Computed values

compound  symmetry  system  functional  remark  result  experimental value
AgSbS  Pnma, orthorhombic  (100) facet, 18.5 Å film  r2SCAN+D3(BJ)-ATM  -  electron affinity (EA) 4.4 eV  -
strontium calcium ruthenium hydride SrCaRuH6  F-43m, cubic  -  DFT (PBEsol)  -  formation energy from the elements -0.7 eV atom⁻¹  -
chromium aluminum carbide Cr2AlC  R-3m, rhombohedral  (11-20) facet, 7.0 Å film  DFT (PBEsol)  -  surface energy 2.9 J m⁻²  -
RhPtNi2  P4mm  (110) surface, 5.7 Å film  DFT (r2SCAN)  doubtful  work function 5.1 eV  -
Mn-Fe-Co compound MnFe5Co2  Cmm2, orthorhombic  (010) facet, 3.9 Å film  DFT (r2SCAN)  -  magnetic moment per atom 2.8 μB/atom  -
Si6CGe5  C222, orthorhombic  neutral germanium vacancy (site 2 of 3), 24-atom cell  DFT (PBEsol)  -  average outward breathing displacement of the defect's nearest neighbours -0.312 angstrom; maximum host-atom displacement Δr_max 0.504 angstrom  -
Ag-Pd-Sn compound AgPd4Sn  R3, rhombohedral  -  DFT (r2SCAN)  -  K0 155 GPa  -
Ti-Rh compound Ti2Rh  Cmcm, orthorhombic  -  r2SCAN+SOC  -  DOS within ~0.4 eV of EF 0.862 states/eV per atom  -
sodium uranium oxide Na2UO4  Pbam, orthorhombic  (100) facet, 11.4 Å film  hybrid DFT (HSE06)  -  calculated energy gap 3.6 eV  -
manganese platinum selenide MnPtSe4  C2/m, monoclinic  2D sheet, 1 layer  r2SCAN+rVV10  not the ground state  mean nearest-neighbour distance 2.489 angstrom; separation of the outermost nuclei along the surface normal 2.761 angstrom; lattice parameter a 3.617 angstrom; b 6.224 angstrom  -
Ta-W-Mo compound Ta4WMo  P4/mmm, tetragonal  (110) facet, 4.5 Å film  DFT (r2SCAN)  doubtful  DOS within ~0.2 eV of EF 1.116 states/eV per atom  -
Ti-Al compound TiAl  I41/amd, tetragonal  -  PBEsol+DMFT  -  calculated energy gap 0.0 eV  TiAl (phase not stated): band gap 0 eV (metallic, no gap)
HgZn2SeTe2  Cm, monoclinic  -  DFT (PBEsol)  -  formation energy from the elements -0.4 eV atom⁻¹  -
strontium yttrium copper oxide Sr2YCu3O6  P4/mmm, tetragonal  -  MACE-MPA-0 (machine-learned potential)  -  V/N 14 Å³/atom  -
Ti-Ir-Zn compound Ti5Ir6Zn  Immm, orthorhombic  -  HSE12s  -  DOS within ~0.4 eV of EF 0.423 states/eV per atom  -
Zr-Pt-In compound Zr6PtIn  Pm-3, cubic  -  DFT (PBEsol)  -  DOS within ~0.4 eV of EF 1.030 states/eV per atom  -